compound, symmetry, case, functional, remark, substitution energy [eV]
MgZr6Sn, P-6m2, "Ta substituting for Zr (site 1 of 2), 1 in 18", HSE06, -, 0.62
ordered CuBS₁.₅Se₀.₅, C2, "substitutional arsenic on the sulfur site (site 2 of 2), 1 of 12 replaced", r²SCAN, -, 1.61
AgInSe2, R-3m, "Sc substituting for In, 1 in 7", r²SCAN, -, -3.05
TiS, P6₃/mmc, "substitutional magnesium on the titanium site, 1 of 18 replaced", HSE06, doubtful: it includes the strain energy of another functional's geometry, 1.31
InRu₃Zr₂, P4/mmm, "substitutional gold on the ruthenium site (next to 6 Ru and 8 Zr), 1 of 12 replaced", optB88-vdW, doubtful: it includes the strain energy of another functional's geometry, 0.29
InSc₂S₄, I4₁/amd, "substitutional selenium on the sulfur site, 1 of 16 replaced", HSE06, -, 0.09
alpha-Pd₃Nb, -, "substitutional hafnium on the palladium site (site 1 of 2), 1 of 27 replaced", r²SCAN, -, 0.46
1T'-TaTe2, C2/m, "I substituting for Te (site 2 of 3), 1 in 18", PET-OMat-S (machine-learned potential), doubtful: it includes the strain energy of another functional's geometry, 0.04
RhTi₂, I4/mmm, "substitutional silicon on the titanium site, 1 of 18 replaced", r²SCAN+SOC, doubtful: it includes the strain energy of another functional's geometry, -0.42
Pd₄BaB, Pnma, "substitutional gold on the palladium site (11-fold site), 1 of 16 replaced", r²SCAN+SOC, doubtful: it includes the strain energy of another functional's geometry, 0.08
cubic SnNb₃, -, "substitutional vanadium on the tin site, 1 of 8 replaced", r²SCAN+SOC, -, 0.60
Pd₂Ti, I4/mmm, "substitutional cadmium on the titanium site, 1 of 9 replaced", r²SCAN, -, 1.26
cubic ZnS, -, "substitutional molybdenum on the zinc site, 1 of 16 replaced", r²SCAN, -, 3.58
CoSi₄, P3₁21, "substitutional germanium on the silicon site (site 2 of 3), 1 of 24 replaced", PET-MAD-S 1.6 (machine-learned potential), -, 0.29
GaZnMg₆, Amm2, "substitutional indium on the gallium site, 1 of 8 replaced", r²SCAN+D3(BJ)+SOC, doubtful: it includes the strain energy of another functional's geometry, -0.10
B2 AlPd, -, "substitutional iron on the palladium site, 1 of 16 replaced", PBEsol, doubtful, 1.19
ordered Ba₀.₅Sr₀.₅AgTeF, P4mm, "substitutional sulfur on the fluorine site, 1 of 8 replaced", HSE06, doubtful: it includes the strain energy of another functional's geometry, 4.94
Ga₄Mn, R-3m, "substitutional ruthenium on the manganese site, 1 of 6 replaced", PBEsol, -, 0.16
Sc3GeTe2, C2/c, "Si substituting for Ge, 1 in 6", r²SCAN, -, 0.38
Zn₁₁HfMg, P-1, "substitutional gallium on the zinc site (next to 10 Zn), 1 of 22 replaced", PET-OMat-S (machine-learned potential), -, 0.18
Pt3Cu2Al10, I4/mmm, "Zn substituting for Cu, 1 in 4", N12, -, 0.54
Cu₂AuGeTe₄, I-42m, "substitutional sulfur on the tellurium site, 1 of 16 replaced", r²SCAN, -, -0.18
Al₂InC, P6₃/mmc, "substitutional lead on the indium site, 1 of 8 replaced", PBEsol, -, 0.35
In2GaAlTe4, I-42m, "Cd substituting for In, 1 in 8", r²SCAN+rVV10, doubtful: the cell's symmetry or starting geometry may have kept it from a lower structure, 0.68